Computed values

compound, case, functional, remark, result
O vacancy with 2 added H near the a-SiO₂/a-InGaZnO₄ interface (model 2), 5.7 Å from interface 2 on the amorphous SiO₂ side, HSE06 hybrid DFT, one site in one model; includes a wider rearrangement of the stack; not checked against measurements, "E_B (positive = exothermic binding) from 2 atomic H, same charge +2 on both sides of the reaction 2.79 eV; E_b relative to 2 free H atoms (positive if bound), E_F at the CBM of a-InGaZnO₄ 5.05 eV"
interstitial H near the interface of amorphous La2O3 on amorphous HfO2, "0.1 Å into the amorphous La2O3 from interface 1, bonded to 1 O at charge +1, bonded to 1 Hf + 2 La at charge -1", TASK, "one site in one model; a metastable level in HSE06; the H stays a proton, with its electrons on the stack's own atoms; the same calculation in HSE06 missed its lab check", "E_t − E_v (+1/0), a-La₂O₃ 3.76 eV; E_t − E_v (0/-1), a-La₂O₃ 1.58 eV"